First-principles data

CaZn$_2$P$_2$ (space group P$\bar{3}$m1, #164)
functional: r²SCAN+rVV10, without spin-orbit coupling, averaged at 300 K, over all directions
mean hole effective mass m$_h$*: 0.39 m_e

La$_2$Ni$_2$In (space group P4/mbm, #127)
functional: r²SCAN
E$_{form}$: -0.44 eV/atom